DFT results

1. Mg4HfGe3O12 [P-1]: WC electron effective mass m* 0.42 m0
2. ordered MgSn0.75Ge0.25Sb2 [P1]: r2SCAN hole conductivity effective mass (directional harmonic mean) 0.181 m0
3. ordered Mg0.5Hg0.5SiSb2 [I-4]: LDA V/N 29.2 A^3/atom
4. SrCa2NAs [P4/mmm], same cell size and shape as SrCa2NSb: PBEsol theoretical direct gap E_g,dir 0.245 eV
5. BaZnO2 (barium zinc oxide) [P3121], -2% strain applied along the [1-100] axis: r2SCAN lowest optical-branch frequency at the BZ center (negative for an imaginary mode) 75.62 cm-1
6. LuZrN2 [R-3m]: r2SCAN bulk resistivity at room temperature 14.4 uOhm cm
7. Tl2BaCd2O4 (thallium barium cadmium oxide) [C2/m]: MACE-MPA-0+D3(BJ) (machine-learned potential) V/N 20.3 A^3/atom
8. As2OSe2 [P21]: SevenNet-0+D3(BJ) (machine-learned potential) V/N 21.2 A^3/atom
9. YTlGeBr6 [P312]: r2SCAN (remark: without LO-TO splitting) maximum zone-center phonon frequency (no LO-TO splitting) 198 cm-1
10. SrCaPt3Zn intermetallic [R3m], -0.75% strain applied along the [1-100] axis: r2SCAN lowest optical-branch frequency at the BZ center (negative for an imaginary mode) 74.42 cm-1
11. AgRuAu2 intermetallic [I-4m2]: PBEsol electronic density of states near the Fermi level (within about 0.2 eV) 1.048 states/eV per atom, mean Fermi velocity ⟨v_F⟩ 2.448 10⁵ m/s, spin polarization P close to the Fermi level -48.20 %, isotropic shear modulus μ (Hill approximation) 49.23 GPa, VRH Young's modulus 135.1 GPa, elastic constant C11 212.3 GPa
12. Sc3HfCu2 intermetallic [P4/mmm]: PET-OMat-S (machine-learned potential) isotropic shear modulus μ (Hill approximation) 38.10 GPa, VRH Young's modulus 99.00 GPa, elastic constant C11 123.4 GPa, elastic constant C12 59.45 GPa, elastic constant C13 65.86 GPa, elastic constant C33 111.0 GPa